{"formula": "Mo2Te3Se", "sg": "Pm", "xc": "r2SCAN+rVV10", "lightness in the CIE L*a*b* color space": 69, "CIELAB red-green coordinate a*": 0.00, "CIELAB b*": -4, "CIELAB chroma": 4}
{"formula": "Ta5Al3C", "sg": "P63/mcm", "xc": "r2SCAN meta-GGA", "lightness in the CIE L*a*b* color space": 78, "CIELAB red-green coordinate a*": 0.00, "CIELAB b*": 3, "CIELAB chroma": 3}
{"formula": "La3Ga5TaO14", "sg": "P321", "xc": "r2SCAN meta-GGA", "lightness in the CIE L*a*b* color space": 34, "CIELAB red-green coordinate a*": -1, "CIELAB b*": -7, "CIELAB chroma": 7}
{"formula": "NiTa₂Se₆", "sg": "C2/m", "xc": "r2SCAN+rVV10", "lightness in the CIE L*a*b* color space": 67, "CIELAB red-green coordinate a*": 0.00, "CIELAB b*": 3, "CIELAB chroma": 3}